Computed values

According to PBEsol+DMFT, Ga substituting for Al (13-fold site) in TiFe2Al5 (I4/mmm) (1 in 20) (remark: doubtful: the cells may differ in a second way, such as a distortion that only some of them made, so their differences needn't come from the stated change) has a maximum PM-phase persistent d-shell moment of 1.689 Bohr magnetons and a max. instantaneous d moment of 2.208 Bohr magnetons.